Simulation summary

With r²SCAN, we obtain for MnPdGe (space group P-62m) a spectral width of the hyperbolic regime of 0.00 eV and an avg. Im ε$_{inter}$ for λ from 800 to 2500 nm of 27.
Calculations on AgZn$_{5}$Al (space group No. 15) with r²SCAN yield a spectral width of the hyperbolic regime of 0.00 eV and an avg. Im ε$_{inter}$ for λ from 800 to 2500 nm of 55.
Calculations on Ag$_{3}$Br$_{3}$F (space group No. 63) with r2SCAN+rVV10 yield a spectral width of the hyperbolic regime of 1.59 eV and an avg. Im ε$_{inter}$ for λ from 800 to 2500 nm of 4.6.
Calculations on YPtAuGa$_{2}$ (space group No. 129) with r²SCAN yield a spectral width of the hyperbolic regime of 0.00 eV and an avg. Im ε$_{inter}$ for λ from 800 to 2500 nm of 40.